Calculated properties

amorphous In-Ga-Zn oxide (In:Ga:Zn = 2:2:1), O atom (bonded to 1 In and 2 Ga at 1.89 to 2.07 Å), defect-free, quenched sample 5; LAK on r2SCAN geometries (remark: such values missed their lab check; a learned potential made the glass); C_Q(¹⁷O): 3.31 MHz
gaseous ReS⁺, quintet, cation of: rhenium monosulfide; ωB97X-D3(BJ); vibrational zero-point energy: 0.032 eV; vibrational constant ω_e: 511 1/cm
amorphous Ga-Zn-O with Ga:Zn = 5:1, O atom (bonded to 2 Ga and 1 Zn at 1.81 to 1.98 Å), undefected host, quenched structure no. 1; r2SCAN with semicore states (remark: such values missed their lab check; a learned potential made the glass); C_Q(¹⁷O): 4.66 MHz
cubic diamond (C), point defect Cuᵢ, q = +1, defect density 1×10²⁰ cm⁻³, without phonon-carrier scattering; r2SCAN + T-matrix and Boltzmann transport (remark: this method missed its lab check on dopants that give free carriers; may not be converged in the phonon mesh; rough, as a distortion around the defect is nearly unstable); relative decrease in lattice thermal conductivity κ_L at 300 K: 88 %; excess thermal resistivity at 300 K: 3.1 m K/kW
F-terminated Si(100)-(2×1), one F per dimer atom, etch step (*Ge)(*Si)(*SiF)SiF → the surface without it + SiF2(g) (SiF2 leaving, with its neighbour's F; Ge in place of one of the site's Si neighbours), simulation cell with a 1.18 nm² cross-section parallel to the surface; r2SCAN+rVV10 (remark: the saddle covers only part of the step); ZPE correction to E_a: -0.09 eV
the reaction CH3CH2CH2* → CH3CH2CH* + H* on Mo/N-terminated β-Mo2N(001); rev-vdW-DF2; carbon-hydrogen distance in the activated complex (bond being broken): 1.68 Å; transition-state imaginary-mode wavenumber with immobile slab atoms, sign dropped: 768 1/cm; net charge on the adsorbate at the saddle point (Bader partitioning): -0.67 e; ΔE_ZPE‡ for the forward reaction: -0.16 eV
Mg and Ta co-doped wurtzite AlN (4.17% and 2.08% of cation sites, respectively), fully relaxed, single Al₄₅Mg₂TaN₄₈ SQS; r2SCAN meta-GGA (remark: not checked against measurements); cell length a: 3.127 Å; unit-cell parameter c: 4.992 Å
amorphous-phase In₂O₃, O atom (bonded to 4 In; to 3 In without the defect; 3.41 Å from the defect) at interstitial H (charge +1; as a hydroxyl; nearest metals In at 2.6 Å, In at 2.8 Å, In at 2.9 Å, In at 3.2 Å and In at 3.3 Å); r2SCAN meta-GGA (remark: such values missed their lab check; a learned potential made the glass; the sign means little, as η is near 1); C_Q(¹⁷O): 2.89 MHz; electric field gradient asymmetry parameter: 0.95